{"compound": "amorphous form of InGaZnO4", "system": "O atom (bonded to 2 Ga and 1 Zn; 2.59 Å from the defect) at interstitial H (charge -1; as H on metal; nearest metals In at 1.9 Å, In at 2.2 Å, Ga at 2.6 Å, Ga at 2.6 Å and Zn at 2.8 Å)", "method": "HSE06 on r²SCAN geometries", "remark": "such values missed their lab check; a learned potential made the glass; usually not the lowest form at this charge", "electric quadrupole coupling constant C_Q of the O-17 nucleus [MHz]": 5.21}
{"compound": "amorphous SiO2 (densified)", "system": "one CH4 molecule, at rest in the lowest-energy site of one cell, centered 2.97 Å from the nearest atom of the pristine glass, shortest contact H–O 2.52 Å", "method": "r²SCAN+rVV10", "remark": "the glass is a bond-switching model", "total Bader charge of the molecule [e]": 0.01, "maximum bond length in the molecule [Å]": 1.090, "largest single-atom displacement of the glass network [Å]": 0.10, "distortion energy of the glass matrix [eV]": 0.02}